clean Ir(111) surface, reaction Hf(NMe2)4 → Hf(NMe2)3* + NMe2* (Hf(NMe2)4 = tetrakis(dimethylamido)hafnium), A = 1.02 nm² per cell
functional: optB88-vdW//r²SCAN+rVV10
remark: r2SCAN+rVV10 missed its lab check on barriers; crowded by its periodic images; the saddle may be that of another motion
Ea from the adsorbed state: 0.79 eV
transition-state level, with the zero of energy at the separated reactants: -2.72 eV

wurtzite-phase ZnO(0001) hydroxylated to a coverage of 5.6 bridge-bonded OH per nm², reaction RuCp2 → Ru(C5H5)* + C5H5* (RuCp2 = bis(cyclopentadienyl)ruthenium), 10 Pa gas pressure, 1.08 nm² cell
functional: transition-state theory on r²SCAN+rVV10
remark: this method missed its lab check on sticking probabilities; from a constrained structure, not a true saddle; the polar slab has an unscreened field; with estimated vibrations
lg(A/s⁻¹) for the forward reaction of the adsorbed reactant, T = 250 °C: 11.5
log10 of the rate constant from the adsorbed state in s⁻¹ at 250 °C: -2.3

amorphous HfO2 film surface with an areal OH density of 6.7/nm², reaction O-[C6H12BO2]* + Hf(NMe2)4 → O-Hf(NMe2)3* + [C6H12BO2]NMe2 (Hf(NMe2)4 = tetrakis(dimethylamido)hafnium) at a full inhibitor layer of pinacolborane (bound by HBpin + H* → BC6H12O2* + H2; 3.3 per nm²), less one molecule per cell,, A = 1.19 nm² per cell
functional: ωB97M-V//r²SCAN+rVV10
remark: not checked against measurements; one patch of a glass that a learned potential made
ΔE_rxn (separated reactants → adsorbed products): -0.59 eV
ΔE, separated reactants → separated products: -0.31 eV

amorphous SiO2 film surface with an areal OH density of 4.1/nm², reaction [C2H3O2]* + CoCp(CO)2 → [C2H3O2]Co(C5H5)(CO)* + CO (CoCp(CO)2 = dicarbonyl(cyclopentadienyl)cobalt) at a full inhibitor layer of acetic acid (bound by AcOH + OH* → C2H3O2* + H2O; 3.4 per nm²), less one molecule per cell,, 10 Pa gas pressure, 1.45 nm² cell
functional: transition-state theory on optB88-vdW//r²SCAN+rVV10
remark: not checked against measurements; a structure isn't fully relaxed; an unconfirmed saddle; one patch of a glass that a learned potential made; the slab has a lower form; with estimated vibrations
log10 of net reaction events per site per second at 150 °C, disregarding competing reactions: -13.1
log10 of net reaction events per site per second at 250 °C, disregarding competing reactions: -10.6
log10 of net reaction events per site per second at 350 °C, disregarding competing reactions: -9.0

clean Mo(110) surface, reaction C9H13O3Si* + H2 → SiPh(OMe)3 + H* at a full inhibitor layer of trimethoxy(phenyl)silane (bound by SiPh(OMe)3 → SiC9H13O3* + ½ H2; 1.3 per nm²), 10 Pa gas pressure, 1.54 nm² cell
functional: transition-state theory on rev-vdW-DF2//r²SCAN+rVV10
remark: r2SCAN+rVV10 missed its lab check on layers' densities and losses; a barrierless path may exist
Arrhenius Ea of the reaction from the adsorbed state at 250 °C: 0.32 eV
log10 of the rate constant from the adsorbed state in s⁻¹ at 250 °C: 9.2
base-10 logarithm of the reverse rate coefficient in s⁻¹ at 250 °C: 5.6
log10 of the reaction probability per surface collision at 250 °C: -22.6

clean Ru(0001) surface, reaction Ru(EtCp)2 → C14H17Ru* + H* (by C-H scission; Ru(EtCp)2 = bis(ethylcyclopentadienyl)ruthenium) at a full inhibitor layer of benzenethiol (bound by PhSH → C6H5S* + ½ H2; 1.9 per nm²), 10 Pa gas pressure, 1.57 nm² cell
functional: transition-state theory on r²SCAN+rVV10
remark: not checked against measurements; assumes that the H is carried off; the inhibitors move aside, over an unknown barrier; with estimated vibrations
log10 of net reaction events per site per second at 150 °C, disregarding competing reactions: -2.9
log10 of net reaction events per site per second at 250 °C, disregarding competing reactions: -2.7
log10 of net reaction events per site per second at 350 °C, disregarding competing reactions: -2.5

clean Cu(111) surface, reaction AlHMe2 → AlMe2* + H* (AlHMe2 = hydridodimethylaluminium) at a full inhibitor layer of aniline (bound by aniline → C6H6N* + ½ H2; 5.4 per nm²), A = 1.48 nm² per cell
functional: r²SCAN+rVV10
remark: not checked against measurements; a lower path may exist; an inhibitor lifts off the surface, over an unknown barrier; includes a rearrangement of the surface; the inhibitors move aside, over an unknown barrier; the top may be a constrained point on the way into the layer
transition-state level, with the zero of energy at the separated reactants: 0.28 eV

hydroxylated monoclinic ZrO2 (-111) surface with a bridging OH density of 4.5 nm⁻², reaction [C4H9S]* + Zr(NMe2)4 → NMe2* + [C4H9S]Zr(NMe2)3 (Zr(NMe2)4 = tetrakis(dimethylamido)zirconium) at a full inhibitor layer of butanethiol (bound by BuSH + OH* → C4H9S* + H2O; 3.0 per nm²), less one molecule per cell,, 10 Pa gas pressure, 1.33 nm² cell
functional: transition-state theory on ωB97M-V//r²SCAN+rVV10
remark: not checked against measurements; no saddle was found; the adsorbed product is only the whole precursor, with a bridging ligand; the products lie above the transition state; with estimated vibrations
log10 of net reaction events per site per second at 150 °C, disregarding competing reactions: -3.5
log10 of net reaction events per site per second at 250 °C, disregarding competing reactions: -2.1
log10 of net reaction events per site per second at 350 °C, disregarding competing reactions: -1.2

clean W(110) surface, tetrakis(dimethylamido)hafnium adsorbed on a full inhibitor layer of (dimethylamino)dimethyl(3,3,3-trifluoropropyl)silane (bound by SiMe2(C2H4CF3)(NMe2) → SiC6H13NF3* + CH3*; 1.3 per nm²), less one molecule per cell,, A = 1.48 nm² per cell
functional: rev-vdW-DF2//r²SCAN+rVV10
remark: not checked against measurements
ΔE_ads for the molecularly adsorbed state (negative = stable): -2.42 eV

TiN(111) slab with NH groups filling all the positions that would continue the N sublattice, reaction Mo(CO)6 → Mo(CO)5* + CO, A = 0.93 nm² per cell
functional: r²SCAN+rVV10
remark: not checked against measurements
ΔE_rxn (separated reactants → adsorbed products): 0.45 eV
ΔE, separated reactants → separated products: 0.65 eV
E_des of the gaseous product: 0.20 eV

bare TiC(100), reaction C4H9S* → C4H8 + SH* at a full inhibitor layer of butanethiol (bound by BuSH → C4H9S* + H*; 2.5 per nm²), 1.21 nm² cell
functional: transition-state theory on r²SCAN+rVV10
remark: this method missed its lab check on layers' densities and losses; the loss may only thin the layer
log10 of net reaction events per site per second at 150 °C, disregarding competing reactions: -1.5
log10 of net reaction events per site per second at 250 °C, disregarding competing reactions: 1.5
log10 of net reaction events per site per second at 350 °C, disregarding competing reactions: 3.6
log10 of net reaction events per site per second at 450 °C, disregarding competing reactions: 5.2

amorphous Al2O3 film surface with an areal OH density of 7.2/nm², reaction O-[C4H11Si]* + MoO2Cl2 → O-MoOCl2(O[C4H11Si])* at a full inhibitor layer of butylsilane (bound by SiH3(nBu) + H* → SiC4H11* + H2; 2.7 per nm²), less one molecule per cell,, A = 1.11 nm² per cell
functional: rev-vdW-DF2//r²SCAN+rVV10
remark: not checked against measurements; one patch of a glass that a learned potential made; the slab has a lower form
ΔE_rxn (separated reactants → adsorbed products): -0.95 eV

model Ru native oxide: disordered RuO2 overlayer on Ru(0001), 3.8 OH per nm², reaction [C4H9S]* + Hf(NMe2)4 → NMe2* + [C4H9S]Hf(NMe2)3 (Hf(NMe2)4 = tetrakis(dimethylamido)hafnium) at a full inhibitor layer of butanethiol (bound by BuSH + OH* → C4H9S* + H2O; 3.8 per nm²), less one molecule per cell,, 10 Pa gas pressure, 1.57 nm² cell
functional: transition-state theory on r²SCAN+rVV10
remark: not checked against measurements; from a constrained structure, not a true saddle; its electronic state is in doubt; one patch of a glass that a learned potential made; the reference layer relaxed to a lower form; the separated products may be too high; the true top may be higher; with estimated vibrations
log10 of net reaction events per site per second at 150 °C, disregarding competing reactions: -7.7
log10 of net reaction events per site per second at 250 °C, disregarding competing reactions: -5.6
log10 of net reaction events per site per second at 350 °C, disregarding competing reactions: -4.2

β-Si3N4(0001) with 6.0 Si-H and 6.0 NH per nm², reaction Si-H* + RuCp2 → Si-Ru(C5H5)* + CpH (RuCp2 = bis(cyclopentadienyl)ruthenium), 1.50 nm² cell, gas at 10 Pa
functional: transition-state theory on HSE06-D3(BJ)//r²SCAN+rVV10
remark: r2SCAN+rVV10 missed its lab check on sticking probabilities; a lower path may exist
log10 of net reaction events per site per second at 150 °C, disregarding competing reactions: -24.2
log10 of net reaction events per site per second at 250 °C, disregarding competing reactions: -19.6
log10 of net reaction events per site per second at 350 °C, disregarding competing reactions: -16.5
log10 of net reaction events per site per second at 450 °C, disregarding competing reactions: -14.2

amorphous MoO3 with an OH density of 4.1 nm⁻², as a model of native Mo oxide, reaction O-[C4H12NSi]* + HfCl4 → O-HfCl3* + [C4H12NSi]Cl at a full inhibitor layer of bis(dimethylamino)dimethylsilane (bound by SiMe2(NMe2)2 + H* → SiC4H12N* + C2H7N; 2.0 per nm²), less one molecule per cell,, 10 Pa gas pressure, 1.46 nm² cell
functional: transition-state theory on optB88-vdW//r²SCAN+rVV10
remark: not checked against measurements; a surface atom is drawn up, over an unknown barrier; from a constrained structure, not a true saddle; one patch of a glass that a learned potential made; the reference layer relaxed to a lower form; with estimated vibrations
log10 of the rate constant from the adsorbed state in s⁻¹ at 250 °C: -3.9

model of the native oxide film on cobalt, wurtzite CoO(0001) with bridging OH at a surface density of 5.7 nm⁻², reaction O-[C6H11]* + Ru(EtCp)2 → O-Ru(EtCp)* + [C6H11]EtCp* (Ru(EtCp)2 = bis(ethylcyclopentadienyl)ruthenium) at a full inhibitor layer of 3-hexyne (bound by hexyne + H* → C6H11*; 2.8 per nm²), less one molecule per cell,, A = 1.40 nm² per cell
functional: rev-vdW-DF2//r²SCAN+rVV10
remark: not checked against measurements; a higher saddle may lie on the way; an unconfirmed saddle; this method nearly closes the oxide's gap
transition-state level, with the zero of energy at the separated reactants: 2.26 eV
Ea from the adsorbed state: 3.08 eV